Calculated properties

We ran r²SCAN+rVV10 on the reaction O-H* + SnMe4 → O-SnMe3* + CH4 (first ligand exchange) on α-cristobalite SiO2(101) at a hydroxyl coverage of 4.9 nm⁻² (one OH per silanol Si) (1.63 nm² supercell) and found that its highest occupied level of the slab (after the step, with any gaseous product gone, relative to vacuum) is -6.98 eV, its lowest unoccupied level of the slab (after the step, with any gaseous product gone, relative to vacuum) is -1.24 eV and its change in the cell's outward dipole (after the step, with any gaseous product gone, from the surface before the step) is 0.42 e Å.